Computed values

| crystal | symmetry | method | remark | average volume per atom [A^3/atom] |
|---|---|---|---|---|
| SrCdBiF | P4/nmm | SevenNet-l3i5 (machine-learned potential) | doubtful: it relaxed to a cell whose proportions differ from the given one's by over 8% | 26.0 |